Calculated properties

a-InGaZnO (In:Ga:Zn = 4:2:3), O atom (bonded to 1 In, 1 Ga and 2 Zn; 3.99 Å from the defect) at an O vacancy holding one H (charge -1; as H on metal; the missing O was bonded to 3 In and 1 Zn; nearest metals In at 2.2 Å, In at 2.2 Å, Zn at 2.3 Å, In at 2.3 Å and Ga at 3.2 Å)
functional: HSE06 on r²SCAN geometries
remark: such values missed their lab check; a learned potential made the glass; it may ionize in a larger cell; metals trap two of the electrons, and in HSE06 such forms are almost never as stable as charge +1
¹⁷O quadrupolar coupling constant C_Q: 3.68 MHz

the reaction TiBr4* + AlH2* → AlH2Br* + TiBr3* on Al-terminated γ-TiAl(110)
functional: RPBE//rev-vdW-DF2
remark: this method puts whole depositions too far uphill; a bond is so stretched that an adsorbate may be little more than its pieces; may include the slab's own magnetism
reaction energy relative to isolated adsorbed species, without coadsorbate interactions: -0.27 eV

Au_2 on TiN(111) whose next N layer is fully replaced by O, lowest-energy isomer identified, without surface reaction
functional: PBEsol
remark: the same calculation in r2SCAN+rVV10 missed its lab check; rests on an intact structure that is metastable against reacting with the surface; an idealized termination
energy released per atom when isolated adatoms aggregate into the cluster (positive if exothermic): 1.18 eV
energy to remove one atom from the cluster as an isolated adatom: 2.36 eV

beta-silicon nitride, nearest-neighbor C_Si–C_N pair, N site (3 × Si, 1.73–1.74 Å), q = +3
functional: r2SCAN
Bader charge of one N atom 1.9 Å from the defect center: -1.76 e
Bader charge of one N atom 2.0 Å from the defect center: -1.79 e
Bader charge of one N atom 2.1 Å from the defect center: -1.82 e
Bader charge of one Si atom 2.3 Å from the defect center: 2.94 e
Bader charge of one N atom 2.9 Å from the defect center: -2.28 e
N Bader charge averaged over 3 atoms located 3.1 Å from the center of the defect: -2.31 e

adsorbed Ir(CO)4 on Ir(111)
functional: rev-vdW-DF2
remark: a ligand is bound by another atom than usual; some starts fell apart, so it may be short-lived
sum of net atomic Bader charges over the adsorbate: -0.48 e
ΔΦ (after minus before adsorption) at one adsorbate per 1.03 nm²: 0.36 eV
maximum harmonic vibrational wavenumber of the adsorbate: 2036 cm⁻¹

α-quartz SiO2 [P3221], P on O's site, charge 0, spin 1/2, about C1 symmetry, nucleus: P with 2 Si at 2.16 to 2.17 Å, part of the defect and with the most spin
functional: PBEsol on HSE06 geometries
remark: the isotropic part lacks core polarization; in a test radical the isotropic part was over 25% off the all-electron value
A_iso(³¹P): 130 MHz
b(³¹P) (A∥ = a + 2b): 270 MHz

gas-phase dissociation SiH3(NHMe) → SiH2(NHMe) + H
functional: r²SCAN-D4//ωB97X-D3(BJ)
remark: not checked against measurements
bond cleavage energy at 0 K: 3.60 eV

substrate-free alpha-Al2O3 film (R-3c corundum) with (0001) orientation and 8 layers of cations, Miller indices referred to a 4.8 × 4.8 × 13.0 Å cell, 3 H2O adsorbed per 20 Å² surface cell on each side
functional: one-shot HSE06 on r²SCAN+rVV10 orbitals and geometries
remark: not checked against measurements; sensitive to the arrangement of H
ionization energy shift with respect to the bare film (referenced to the bulk band edge, average of both faces): -1.06 eV

C [Fd-3m], interstitial Na, charge +1, no free-carrier scattering
functional: PBEsol (partly with r²SCAN force constants) + T-matrix and Boltzmann transport
remark: the same calculation in r2SCAN missed its lab check on dopants that give free carriers; from a small supercell, whose images affect the defect strongly
lattice thermal conductivity at 300 K for a defect concentration of 1 × 10¹⁷ cm⁻³: 2300 W/m·K
κ_ph (T = 300 K, n_def = 1 × 10¹⁸ cm⁻³): 2140 W/m·K
κ_lat(300 K) at a defect concentration of 1×10¹⁹ cm⁻³: 1410 W/m·K
lattice thermal conductivity (LTC) with 1 × 10^20 defects/cm^3 at T = 300 K: 589 W/m·K
phononic thermal conductivity at 300 K with 1 × 10²¹ defects per cubic centimetre: 226 W/m·K

aqueous conversion of [Nb(O2)2(OH)(H2O)3] (distorted dodecahedral, singlet, ligand bound by 4 O) to [Nb(HO2)(O2)(OH)2(H2O)2] (pentagonal bipyramidal, singlet, ligand bound by 3 O, protonated at O), balanced by liquid water; ligand, in any protonation state: peroxide
functional: PBE0-D3(BJ)/SMD//B3LYP-D4 with no outer waters
remark: not checked against measurements
change in standard Gibbs free energy at 25 °C: 13.5 kJ/mol

zincblende aluminum arsenide [F-43m, no. 216], Be_Al center, -1 charge state, 1 × 10²⁰ defects per cm³, at 300 K within the relaxation time approximation, excluding scattering by free carriers
functional: PBEsol (partly with r²SCAN force constants) + T-matrix and Boltzmann transport
remark: the same calculation in r2SCAN missed its lab check on dopants that give free carriers; the defect's scattering is probably a little low
phonon frequency at 50% thermal conductivity accumulation: 1.8 THz
MFP below which phonons contribute 50% of the lattice thermal conductivity: 380 nm

amorphous InGaZnO4 of low density (4.75 g/cm³), O atom (neighbours Ga at 1.84 Å (which has 3 O), Zn at 1.87 Å (4 O), Zn at 1.92 Å (4 O); 2.97 Å from the defect) at an O vacancy holding one H (charge -1; as H on metal; the missing O was bonded to 1 Ga and 3 Zn; nearest metals Ga at 1.7 Å, Zn at 1.8 Å, Zn at 2.1 Å, Ga at 3.7 Å and In at 3.7 Å)
functional: HSE06 ΔSCF on r²SCAN geometries
remark: not checked against measurements; a learned potential made the glass; it may ionize in a larger cell; metals trap two of the electrons, and in HSE06 such forms are almost never as stable as charge +1; without the cell's charged background, about 0.2 eV higher per unit of positive charge
ΔE_B(O 1s) with respect to the pristine-film O average: -0.97 eV

4H-silicon carbide, As_Si center, polytype 4H, cubic (k) Si site, charge state +1, direction-averaged, carrier scattering of phonons omitted
functional: HSE06 (partly with r²SCAN force constants) + T-matrix and Boltzmann transport
remark: the same calculation in r2SCAN missed its lab check on dopants that give free carriers; the defect's scattering is probably a little low
defect density threshold for 10% suppression of κ_ph at T = 300 K: 6.1e+18 cm^-3
defect density threshold for 50% suppression of κ_ph at T = 300 K: 1.1e+20 cm^-3

wurtzite GaN doped with 4.17% Sc on the cation sites, stress-free, Ga46Sc2N48 SQS supercell, one configuration
functional: r²SCAN+rVV10
mean atomic charge of Ga from Bader analysis: 1.66 e
mean atomic charge of Sc from Bader analysis: 1.90 e
mean atomic charge of N from Bader analysis: -1.67 e

lone Ga adatom on a suspended h-BN sheet, one layer thick, with a tetravacancy of one N and its three neighbours, its 6 edge atoms replaced by O
functional: rev-vdW-DF2 on r²SCAN+rVV10 geometries
remark: not checked against measurements
energy barrier for passing through the monolayer from the landing site: 0.44 eV

a-InGaZnO (In:Ga:Zn = 5:1:6), Zn atom (bonded to 4 O at 1.92 to 2.02 Å), defect-free quenched configuration #2
functional: r2SCAN
remark: such values missed their lab check; a learned potential made the glass
⁶⁷Zn C_Q: -15.3 MHz
electric-field-gradient (EFG) asymmetry η: 0.89

single interstitial Cu atom in a-Zr61Ni39, starting positions at the largest voids, after relaxation, mean over sites
functional: PBEsol on r²SCAN geometries
remark: the same calculation in r2SCAN missed its lab check; a learned potential made the glass; some hops end in hardly any well; single hops understate the barrier to diffusion
energy barrier of the most facile single hop: 0.57 eV

H_i in a-Ga-Zn-O (Ga:Zn = 1:2), mean over samples
functional: DD-PBE0 + transition-state theory with r²SCAN prefactors
remark: a learned potential made the glass; the activation energy is too high, to judge by measurements
E_a(D) of the defect (q = +1, 100–400 °C): 1.37 eV

amorphous In-Ga oxide (In:Ga = 2:1), O atom (bonded to 3 In at 2.08 to 2.11 Å), defect-free, quenched sample 2
functional: HSE06 on r²SCAN geometries
remark: such values missed their lab check; a learned potential made the glass
¹⁷O quadrupolar coupling constant C_Q: 4.45 MHz

two-atom system of uncharged Cr and Ru in free space, lowest-lying electronic state obtained
functional: scalar-relativistic r²SCAN
HOMO energy at 0.6 Å: -3.22 eV
HOMO energy at 0.7 Å: -3.92 eV
HOMO energy at 0.8 Å: -4.01 eV
HOMO energy at 0.9 Å: -4.19 eV
HOMO energy at 1 Å: -3.27 eV
HOMO energy at 1.1 Å: -3.38 eV

initially bare InP(110), after adsorbing 10.9 H per nm², 1.47 nm² cell
functional: r²SCAN+rVV10
remark: a rebuilt layer, which a real surface needn't reach; from a provisional projection
⟨ICOHP⟩ of H–In bonds, added H bound to 1 In: -5.07 eV
avg. H-In bond order from ICOBI, added H on 1 In: 0.90

near-interface Si vacancy in a pseudomorphic Si0.75Ge0.25/Si(001) heterostructure, depth 3.4 Å in Si (interface 1), site coordinated by 4 Si
functional: HSE06
remark: one site in one model; one charge is only metastable; this method missed its lab check
Fermi level position above the Si0.75Ge0.25 VBM where the stable charge state changes between +2 and +1: -0.16 eV
CTL (+2/+1) depth below the Si0.75Ge0.25 CBM: 1.07 eV
ε(+2/+1) − E_VBM, Si: 0.10 eV
E_C − E_t (+2/+1, Si): 1.02 eV

wurtzite AlN doped with 16.7% Gd on the cation sites, (0001) film, equibiaxial strain 0%, one SQS realization, cell contents Al40Gd8N48
functional: LDA
remark: the same calculation in r2SCAN+rVV10 missed its lab check
electromechanical coupling coefficient k_t²: 9.3 %

aqueous cleavage of the Si-O bond of Si(CH3)-O at a corner of the cage Si4O6, whose other corners bear H (a cluster model of a low-k organosilicate) by HF2⁻, explicit solvation by 3 further H2O, 1 mol dm⁻³ etchant, by an associative mechanism
functional: B3LYP-D4/C-PCM
remark: this method missed its lab check
Gibbs free energy rise ΔG (25 °C, between the two barrier-defining points of ωB97M-V): 47.4 kJ/mol

clean molybdenum (110) surface, H2O adsorbed on a full inhibitor layer of acetic acid (bound by AcOH → C2H3O* + O* + ½ H2; 3.9 per nm²), 1.54 nm² periodic slab model
functional: r²SCAN+rVV10
shortest H–O distance between the molecule and the surface (H in the molecule, O in the surface): 1.95 Å
net charge of the adsorbed molecule by Bader charge analysis: -0.01 e

Ge-Cl cleavage by HF(aq) in Ge(OH)3-Cl, explicit solvation by 3 further H2O, 1 mol dm⁻³ etchant, by an associative mechanism
functional: DLPNO-CCSD(T)/CBS//B3LYP-D4 plus ωB97M-V/SMD solvation
remark: this method missed its lab check; the change with temperature is unreliable
log10(k_Eyring/s⁻¹) per bond at 80 °C with 1 mol/L etchant: 4.5

the reaction SiN(CH3)2* → N(CH3)2* + Si* on W(110)
functional: optB88-vdW//rev-vdW-DF2
remark: not checked against measurements
reaction energy relative to isolated adsorbed species, without coadsorbate interactions: -0.31 eV

short-circuited MoSi2/o-Hf0.5Zr0.5O2/MoSi2 heterostructure (polar Pca2_1 phase, Si-terminated electrodes, all layers (001)-oriented), 8 cation planes thick, ordered alloy, tetragonal MoSi2 strained to fit the film, abrupt single-domain model, polarization counted from cubic fluorite, polarized from bottom to top, with one O vacancy in the outermost layer at the bottom interface, one per 53 Å², neutral cell, planes counted from the interface that the polarization points away from
functional: r²SCAN+rVV10
remark: not checked against measurements
layer-projected DOS at the Fermi energy, cation layer 1: 0.17 per eV per cation
layer-projected DOS at the Fermi energy, cation layer 2: 0.0059 per eV per cation
layer-projected DOS at the Fermi energy, cation layer 3: 0.00042 per eV per cation
layer-projected DOS at the Fermi energy, cation layer 4: 3.9e-05 per eV per cation
layer-projected DOS at the Fermi energy, cation layer 5: 3.5e-05 per eV per cation
layer-projected DOS at the Fermi energy, cation layer 6: 0.00039 per eV per cation

polar orthorhombic hafnium oxide [Pca2_1, no. 29], Si_Hf center, +1 charge state, S = 1/2, symmetry close to C1
functional: DD-PBE0 on HSE06 geometries
remark: the electron may be partly the host's own
total spin population on the Hf atoms: -0.01 electrons
total spin population on the O atoms: 1.02 electrons
total spin population on the Si atoms: -0.01 electrons

HfZrO4 (HZO) [Pc, no. 7], V_O center, 2Hf+1Zr-coordinated O site (mean 2.11 Å), net spin polarization 0 μB in the +2 charge state and 1 μB in the +1 charge state
functional: r2SCAN
remark: the host also self-traps holes; such values missed their lab check
PL band width W(0 K) for hole capture by the +1 state: 0.49 eV

*W(CH2)(CH3) → *W(CH3) + *CH2 on the Si-terminated (112) facet of tetragonal-phase WSi2
functional: RPBE//rev-vdW-DF2
activation energy (E_a) relative to the adsorbed reactant state: 1.11 eV

adsorbed CH3N(CH2)CH3 on Co(0001)
functional: rev-vdW-DF2
smallest bond length between C of the adsorbate and Co of the surface: 2.14 Å
smallest bond length between N of the adsorbate and Co of the surface: 2.03 Å
adsorbate C–N bond length: 1.47 Å